monoclinic Ga4GeSe7 (Pc, #7) was studied in DFT-r2SCAN, where its r2SCAN gap without the coupling equals 2.12 eV. orthorhombic NbInO4 (Cmcm, #63) was studied in DFT-r2SCAN, where its r2SCAN gap without the coupling equals 3.90 eV. monoclinic ordered GeSe0.5S1.5 (Cm, #8) was studied in DFT-r2SCAN, where its r2SCAN gap without the coupling equals 1.89 eV. Within DFT-r2SCAN, triclinic C12H12AgK5N2O22S4 (P-1, #2) is found to have a r2SCAN gap without the coupling of 2.10 eV. Within DFT-r2SCAN, C2H6N8O3Pb (P21/c) is found to have a r2SCAN gap without the coupling of 4.26 eV. rhombohedral In2CaAs2 (R-3m, #166) was studied in DFT-r2SCAN, where its r2SCAN gap without the coupling equals 0.31 eV. Within DFT-r2SCAN, Ag2CdGeTe2Se2 (C2) is found to have a r2SCAN gap without the coupling of 0.35 eV. Within DFT-r2SCAN, triclinic Y11Lu5O24 (P1, #1) is found to have a r2SCAN gap without the coupling of 4.46 eV.